DFT results

Compound; Symmetry; Method; Result
tetragonal GaAgZn₂Sr; I4mm; DFT-PBEsol; ρ × λ parallel to the c axis 14.62 10⁻¹⁶ Ω m²
tetragonal Ga₄NAs₂Sb; I4̄; SevenNet-l3i5+D3(BJ) (machine-learned potential); "arithmetic mean of the Voigt and Reuss shear moduli 21.51 GPa; VRH Young's modulus 58.27 GPa; C11 82.97 GPa; C12 56.66 GPa; C13 58.36 GPa; C33 87.64 GPa"
tetragonal ordered CsNa₀.₅Li₀.₅Se; P4̄m2; evGW@r2SCAN; calculated E_gap 4.59 eV
rhombohedral AlV₃Zr₂; R3̄m; DFT-PBEsol; "longitudinal sound speed in the polycrystalline material 5.678 km/s; shear sound speed (polycrystalline) 2.630 km/s; Debye temperature from elastic wave velocities 347.2 K"